Calculated properties

We ran r²SCAN on Tl2TaV5O16 (Pm) and found that its bulk modulus is 25 GPa.

When Ca3MgCdSb2Te2 (R3m) is calculated with G0W0 with spin-orbit coupling, the theoretical band gap is 1.82 eV.

When Hf2ZrO6 (P21/c) is calculated with r2SCAN, of the electrons alone, at long wavelengths, the birefringence magnitude is 0.087 and the index of refraction (n) is 2.155.

We ran r²SCAN on Sc6V7W2N5 (P4/nmm) and found that its average volume per atom is 13.2 A^3/atom.

We ran HSE06 on Tl2TiO5 (Pnma) and found that its average volume per atom is 12.7 A^3/atom.

When (C3AsN3BrF7)(C3AsN3F8)3 (P1) is calculated with an optimally tuned hybrid with spin-orbit coupling, the theoretical band gap is 8.15 eV.

When ordered Hf0.25Zr0.75SnO3 (Pc) is calculated with r²SCAN, the density ρ is 6.05 g/cm³ and the cohesive energy is 6.30 eV per atom.

We ran r²SCAN on FeCoPd10 (P3m1) and found that its net magnetic moment μ is 0.77 Bohr magnetons per atom.

When Ni5Si(151) (Cmmm) is calculated with r²SCAN, the electron work function is 4.81 eV.

When Na2Ta2WS6 (Cmc21) (element: Na, temperature: 600, vacancies: 2) is calculated with PET-MAD corrected by r2SCAN, by classical dynamics, the log10 Na self-diffusivity (or upper limit) in MD simulations with a DFT-corrected force field at T = 600 K and 2% Na-site vacancy concentration is -5.22 cm²/s and the log₁₀ σ_Na (ionic, 600 K, 2% of Na sites vacant, value or upper limit) is -0.39 log₁₀ of S/cm.

When aluminum sulfide (R-3c) is calculated with DD-RSH-CAM, the theoretical Eg (DD-RSH-CAM) is 3.69 eV. Experiment gives Al2S3 (wurtzite) a band gap of 4.1 eV (298 K).

We ran r²SCAN on Cu2HgSiSe3S(010) (Cm) (remark: on (010), next to Cu) and found that its energy barrier for H2 dissociation from the molecularly adsorbed state (r²SCAN) is 0.83 eV, its ΔE‡_diss from H2(g) (r²SCAN) is 0.78 eV and its H2 dissociation TS energy (r2SCAN) is 0.78 eV.